DFT results

crystal & system & expt. & functional & calculated largest energy gap near the Fermi level [eV] & calculated gap between the highest occupied and lowest unoccupied levels [eV] \\
\hline
6H-zinc monosulfide & Ge_{Zn} center (site 2 of 3), substitution level 1/18 & undoped ZnS (6H, P63mc): band gap = 3.84 eV & CAM-B3LYP & 4.729 & 4.729 \\